{"formula": "S1 Zn1", "sg": "#216", "case": "interstitial-type Frank partial dislocation, (111) stacking fault bounded by 1/3⟨111⟩ partials running along ⟨110⟩, minimum-energy core found, arrayed dipoles with a core-to-core spacing of 19 Å", "xc": "r2SCAN meta-GGA", "remark": "not checked against measurements", "minimum Zn-S bond length in the S core [Å]": 2.27, "largest Zn–S bond distance at the S core [Å]": 2.45, "S–S bond distance in the S core [Å]": 2.07}